Calculated properties

With rev-vdW-DF2, we obtain for the band of the Hf-F stretch of F bonded to Hf and Mo (mixed with the Hf-F stretch of F bonded to two Hf; the 3rd highest in wavenumber of 3 such; one mode per cell) at the reacting site after the step MoF6 → MoF5* + F* on m-HfO2(-111) surface without adsorbates (1.3 nm² per periodic cell) (remark: not checked against measurements; other bonds also changed, which the equation doesn't show; the product may have lower forms; less sure, as it couples to atoms that were held) an IIR per cell (E ⊥ surface) of 24 km/mol.

With ωB97M-V//ωB97X-D3(BJ), we obtain for the gas-phase dissociative electron attachment e⁻ + BMe2(dmae) → BMe(dmae)⁻ (rearranged) + CH3 (dmae: 2-dimethylaminoethoxo) (remark: not checked against measurements) a thermochemical onset at 0 K of 4.36 eV.

With GGA-PBEsol, we obtain for an interstitial sulfur atom at a ⟨100⟩-type edge dislocation in tungsten (W) (Im-3m, #229) (b = ⟨100⟩, line direction ⟨011⟩, slip plane (011), defect spacing of 8.9 Å along the line) a distance between S and its closest neighboring atom in the bulk of 2.12 Å and a Löwdin charge of S in the bulk of 0.38 e.

Calculations on the gas-phase dissociative ionization e⁻ + Ti(CH2Ph)Cl3 → TiCl3⁺ + CH2Ph + 2 e⁻ with B2GP-PLYP-D3(BJ)//ωB97X-D3(BJ) (remark: not checked against measurements; spin-contaminated) yield a thermochemical onset at 0 K of 10.97 eV.

With r2SCAN meta-GGA, we obtain for an In atom (bonded to 6 O; to 5 O without the defect; 2.75 Å from the defect) at interstitial H (charge -1; as a hydroxyl; nearest metals Zn at 2.5 Å, Zn at 2.6 Å, In at 2.7 Å, In at 2.8 Å and In at 3.1 Å) in non-crystalline In–Ga–Zn oxide with [In]:[Ga]:[Zn] = 1:3:6 (remark: such values missed their lab check, which had only other elements; a learned potential made the glass; metals trap two of the electrons, and in HSE06 such forms are almost never as stable as charge +1) a ¹¹⁵In quadrupolar coupling constant C_Q of 277 MHz and a quadrupolar asymmetry of 0.75.

With r²SCAN+rVV10, we obtain for the polar Pca2₁ phase of ZrO2 with 6.25 cat.% Sn (uniform switching with polar-spacer interchange, (111) film, ε_biax = 0%, one quasirandom Zr30Sn2O64 cell) (remark: not checked against measurements) a ΔEsw (switching barrier) of 39.1 meV per formula unit, an E_reversed − E_initial (dopants fixed in place) of 0.0 meV per formula unit, a switched charge density along c divided by two (Ps) of 51.7 μC/cm² and a spontaneous polarization along the film normal of 30.2 μC/cm².

With optB88-vdW//rev-vdW-DF2, we obtain for RhCl(PF3)2* + Si* → Rh(PF3)2* + SiCl* over Rh(211) at an Si precoverage of 4.5 per nm² (slab cell with a surface area of 1.78 nm²) (remark: the same calculation in rev-vdW-DF2 missed its lab check on clean surfaces' barriers; the clean surface was searched harder than the layer; the clean surface's cell may differ in width) a TS energy shift, covered minus clean surface, gas-referenced of -0.06 eV.

Calculations on a vacant Si site near the boundary between Si4O5N2 and a Si(001) substrate (depth 5.1 Å in Si (interface 1), site coordinated by 4 Si) with HSE06 hybrid DFT (remark: one site in one model; a nearby site is lower; a lower state of another sort isn't counted; this method missed its lab check) yield an effective correlation energy U_eff at charge state -1 of 0.10 eV.